Task: estimate the DFT-r2SCAN result for an In atom (bonded to 5 O; 2.69 Å from the defect) (the lower in coupling of 2 such) at interstitial H (charge +1; as a hydroxyl; nearest metals Zn at 2.4 Å, Zn at 2.5 Å, In at 2.6 Å, In at 2.7 Å and In at 2.7 Å) in non-crystalline In-Zn oxide of metal composition In:Zn = 1:3 (remark: such values missed their lab check, which had only other elements; a learned potential made the glass; the sign means little, as η is near 1).
Answer: quadrupole coupling C_Q of ¹¹⁵In -180 MHz and field-gradient asymmetry η 0.96

Q: What does r2SCAN+rVV10 on r2SCAN geometries give for an extra germanium atom in CH2-bridged organosilicate glass (SiCOH) with a CH2 bridge fraction of 0.25 (total charge +2, E_F halfway between the band edges, sample mean over cells with the metal at each cell's lowest-energy site) (remark: not checked against measurements; the glass is a bond-switching model)?
A: The solution energy (against bulk Ge) is 5.00 eV and the solution energy (against a free Ge atom) is 0.94 eV.